Calculated properties

crystal, theory, remark, result
Re on W's site in free-standing monolayer WSe2 (2H) under 4% biaxial tension, r²SCAN+rVV10, "depends on the cell's size; a lower bound, as the guest's own compounds aren't counted; not checked against measurements", "formation energy when neutral (W-rich, with Re from hcp Re) 1.33 eV; formation energy when neutral (Se-rich, with Re from hcp Re) -0.16 eV"
substitutional defect (N2)_S in an unsupported 2H-MoS2 monolayer, rev-vdW-DF2, the same atoms are lower as another defect; not checked against measurements, formation energy when neutral (from N2 gas and α-S) 3.22 eV
Sc adatom defect in free-standing monolayer WS2 (2H phase), rev-vdW-DF2, not checked against measurements, formation energy when neutral (from hcp Sc) 2.26 eV